zircon-type hafnium silicate, nickel-for-hafnium substitution by DFT-HSE06 -> d<sub>min</sub>(Ni–O), q = +2 1.79 Å, Ni off-site displacement, q = +2 0.50 Å, d<sub>min</sub>(Ni–O), q = +1 1.92 Å, Ni off-site displacement, q = +1 0.46 Å, d<sub>min</sub>(Ni–O), q = -1 1.98 Å, Ni off-site displacement, q = -1 0.21 Å